| Crystal | Space group | System | Functional | Remark | Result |
|---|---|---|---|---|---|
| CdS0.886Se0.114 | P63mc | random alloy | r2SCAN+rVV10 | - | mean nearest neighbour distances (Cd–S) 2.54 Å; mean nearest neighbour distances (Cd–Se) 2.63 Å |
| In0.889Al0.111Sb | F-43m | random alloy | r2SCAN+rVV10 | - | mean nearest neighbour distances (In–Sb) 2.82 Å; mean nearest neighbour distances (Al–Sb) 2.69 Å |
| ScₓTi₁₋ₓN (x = 0.733) | Fm3̄m | chemically disordered alloy | r2SCAN meta-GGA | Its Ti was calculated without spin, though such an ion may have a moment. In our three tests the state with spin was the lower, so these values may be a wrong state's | mean nearest neighbour distances (Sc–N) 2.22 Å; mean nearest neighbour distances (Ti–N) 2.17 Å |
| GaSb₁₋ₓPₓ (x = 0.622) | F4̄3m | chemically disordered alloy | r2SCAN+rVV10 | - | mean nearest neighbour distances (Ga–Sb) 2.59 Å; mean nearest neighbour distances (Ga–P) 2.39 Å |